DFT results

compound & system & functional & remark & result \\
\hline
Si$_{3}$Ge (space group P-4m2) in which Sb replaces 1.04% of the Si atoms (3.8×10²⁰ cm⁻³) & ordered alloy host, neutral dopants in a periodic supercell, site with 2 Si and 2 Ge neighbors, lattice fixed at undoped r2SCAN values, C$_{2v}$ site, without spin-orbit coupling & LAK on r2SCAN geometries & the same calculation in HSE06 missed its lab check; another form is close in energy, and other methods may prefer it & optical effective mass along c (undoped host with as many electrons in rigid bands) 0.368 m_e; optical effective mass perpendicular to c (undoped host with as many electrons in rigid bands) 0.487 m_e \\
α-Ga$_{2}$O$_{3}$ (R-3c) with Hf/(Hf+Ga) = 6.25% (2.6×10²¹ cm⁻³) & non-SOC calculation, ordered array of neutral impurities, host at its undoped r2SCAN lattice constants & LAK on r2SCAN geometries & the same calculation in HSE06 missed its lab check & optical effective mass along c (undoped host with as many electrons in rigid bands) 0.559 m_e; optical effective mass perpendicular to c (undoped host with as many electrons in rigid bands) 0.521 m_e \\
GaAlAs$_{2}$ (space group P-4m2) with 6.25% of the As atoms replaced by Se (1.4×10²¹ cm⁻³) & neutral dopants arranged periodically in an ordered alloy, fixed undoped r2SCAN cell, without spin-orbit interaction & TASK on r2SCAN geometries & the same calculation in HSE06 missed its lab check & optical effective mass along c (undoped host with as many electrons in rigid bands) 0.422 m_e; optical effective mass perpendicular to c (undoped host with as many electrons in rigid bands) 0.364 m_e \\
GaAlAs$_{2}$ (space group P-4m2) in which Be replaces 3.12% of the Ga atoms (3.4×10²⁰ cm⁻³) & neutral dopants arranged periodically in an ordered alloy, fixed undoped r2SCAN cell, without spin-orbit interaction & TASK on r2SCAN geometries & the same calculation in HSE06 missed its lab check & optical effective mass along c (undoped host with as many holes in rigid bands) 0.460 m_e; optical effective mass perpendicular to c (undoped host with as many holes in rigid bands) 0.466 m_e \\